First-principles data

non-crystalline InGaZnO4 formed by cooling at 3 kelvin per picosecond, Zn atom (bonded to 5 O; to 4 O without the defect; 2.77 Å from the defect) at interstitial H (charge -1; as a hydroxyl; nearest metals In at 2.5 Å, In at 2.5 Å, In at 2.7 Å, Zn at 2.8 Å and Zn at 2.8 Å); r²SCAN (remark: such values missed their lab check; a learned potential made the glass; it may ionize in a larger cell; metals trap two of the electrons, and in HSE06 such forms are almost never as stable as charge +1; includes a lasting rearrangement of the glass); nuclear quadrupole coupling constant C_Q of ⁶⁷Zn: -17.9 MHz; electric-field-gradient (EFG) asymmetry η: 0.68